Cd2Hg2STe3 (P3m1) / HSE06 hybrid DFT (remark: doubtful: the gap is so narrow that the bands may be inverted) / hole mass (harmonic mean over directions) 0.101 m_e
ordered Si0.375Ge0.625O2 (P1), at 3 GPa / PBEsol+D3 (remark: doubtful) / hole mass (harmonic mean over directions) 3.711 m_e
ordered K0.5Li0.5Sn2I5 (I422) / r2SCAN meta-GGA / hole mass (harmonic mean over directions) 2.333 m_e
carbon bisulfide (P4_2/mnm) / HSE06+D3 (remark: doubtful) / hole mass (harmonic mean over directions) 1.117 m_e
GaBNP (C2/m) / r2SCAN+rVV10 (remark: doubtful) / hole mass (harmonic mean over directions) 0.449 m_e
ordered CsAuSe0.5S2.5 (C2) / BLYP (remark: doubtful) / hole mass (harmonic mean over directions) 2.142 m_e
Cu2HgSiS2TeSe (P1) / optB88-vdW (remark: doubtful) / hole mass (harmonic mean over directions) 0.713 m_e
ordered In0.8Ga0.2P (I-4) / OFR2 / hole mass (harmonic mean over directions) 0.154 m_e
Mg2LaTaO6 (R-3), +1% uniaxial strain along [11-20] / DFT (PBEsol) (remark: doubtful) / hole mass (harmonic mean over directions) 2.536 m_e
C5H4F2OS2 (C2/c), +0.5% biaxial strain in the (100) plane / rVV10 (remark: doubtful) / hole mass (harmonic mean over directions) 3.268 m_e
AgTaO3 (Pm-3m) / SCAN+rVV10 / hole mass (harmonic mean over directions) 1.599 m_e
Cs2NaNF6 (Fm-3m), at 3 GPa / rev-vdW-DF2 / hole mass (harmonic mean over directions) 6.460 m_e
ordered Hg0.25Zn0.75S0.25Se0.75 (Cm), +2.4% biaxial strain in the (001) plane, other dimensions held / DFT (PBEsol) / hole mass (harmonic mean over directions) 0.141 m_e / energy relative to the unstrained cell 10.70 meV/atom / mean in-plane stress, positive in tension 3.091 GPa
Bi2Si2O7 (Fd-3m) / r2SCAN meta-GGA (remark: doubtful) / hole mass (harmonic mean over directions) 2.531 m_e
C2As2F12N2Te4 (P2_1/c), at 4 GPa / DFT-LDA (remark: doubtful) / hole mass (harmonic mean over directions) 1.878 m_e
C12H10CuN12 (P-1), +0.75% biaxial strain in the (001) plane / HSE06+D3(BJ) (remark: doubtful) / hole mass (harmonic mean over directions) 3.916 m_e